Computed values

reaction of HfI4 with CH3OH to form Hf(CH3O)I3 and HI in the gas phase; ωB97M-V//ωB97X-D3(BJ) (remark: this method missed its lab check on transition metals' reaction enthalpies); molar reaction enthalpy ΔrH at T = 298 K -31.3 kJ mol⁻¹; ΔrG(100 °C, 1 bar) -32.9 kJ mol⁻¹; ΔrG(200 °C, 1 bar) -33.1 kJ mol⁻¹; ΔrG(300 °C, 1 bar) -33.4 kJ mol⁻¹; ΔrG(400 °C, 1 bar) -33.7 kJ mol⁻¹
(Ca, Ta)-codoped GaN in the rocksalt structure (16.7% and 8.33% of cation sites, respectively), cell and ions relaxed to zero stress, single Ga36Ca8Ta4N48 SQS cell; PBEsol (remark: the same calculation in r2SCAN+rVV10 missed its lab check); E − Ewz 428.6 meV per formula unit